Calculated properties

Se vacancy near the interface of h-BN on monolayer WSe2, 1.6 Å into monolayer WSe2 from interface 2, site bonded to 3 W / HSE06+D3(BJ) (remark: one site in one model; not converged with the cell's size; this method missed its lab check) / vertical level above valence band of monolayer WSe2 (charge 0 to -1) 1.41 eV / Franck-Condon shift in the final state of the 0 → -1 charge transition 0.15 eV / vertical level above valence band of monolayer WSe2 (charge -1 to 0) 1.12 eV / Franck-Condon shift in the final state of the -1 → 0 charge transition 0.14 eV / configuration-coordinate difference ΔQ between the 0 and -1 charge states 7.8 amu^½ Å
O dangling bond (backed by two Hf) near the interface of amorphous HfO2 on monolayer WSe2, 1.6 angstroms inside the HfO2 (amorphous) from interface 1 / HSE06+D3(BJ) (remark: one site in one model; one charge is only metastable; this method missed its lab check; includes rebonding) / vertical level above valence band of monolayer WSe2 (charge 0 to -1) 0.81 eV / Franck-Condon shift in the final state of the 0 → -1 charge transition 1.69 eV / configuration-coordinate difference ΔQ between the 0 and -1 charge states 8.9 amu^½ Å